First-principles data

La2GaTe (No. 123)
functional: PET-MAD-S 1.6 (machine-learned potential)
E_f: -1.17 eV atom⁻¹

InGa5AsP5 (P3m1)
functional: r2SCAN meta-GGA
E_f: -0.45 eV atom⁻¹

Fe2CoGe (F-43m)
functional: MACE-MPA-0 (machine-learned potential)
E_f: -0.13 eV atom⁻¹

AgAuGeO2 (No. 15)
functional: SevenNet-0 (machine-learned potential)
remark: doubtful: it relaxed to a cell whose proportions differ from the given one's by over 8%
E_f: -0.52 eV atom⁻¹

AuCuS (No. 63)
functional: BLYP
remark: doubtful: it includes the strain energy of another functional's geometry
E_f: -0.02 eV atom⁻¹

Cu8In2Sb (No. 12)
functional: GGA-PBEsol
E_f: 0.09 eV atom⁻¹

C10Br22 (P-1)
functional: optB88-vdW
remark: doubtful: it includes the strain energy of another functional's geometry
E_f: 0.11 eV atom⁻¹

θ-Al2Cu (No. 140)
functional: HSE06 hybrid DFT
remark: doubtful: it includes the strain energy of another functional's geometry
E_f: -0.15 eV atom⁻¹
observed: formation enthalpy -9.75 kcal/mol (298 K)